SrBi2O4 (100)/tetragonal GeO2 (110) heterojunction, lattice match 2 by r2SCAN+rVV10 with HSE06 band edges => VBM of the film relative to the substrate 1.05 eV, CBM of the film relative to the substrate 0.832 eV
CoSi2/InP (001) interface by r²SCAN => interfacial energy per unit area (γ_int) 1.47 J/m2
I-42d CuInSe2(110) on Fm-3m Na2S(110) by r2SCAN+rVV10 with HSE06 band edges => VBM of the film relative to the substrate 1.43 eV, CBM of the film relative to the substrate -1.42 eV
OsP2 (101) with a Nb (110) overlayer, lattice match 2 by r2SCAN+rVV10 => smallest cross-interface atomic separation 2.47 Å, interface dipole potential -0.168 eV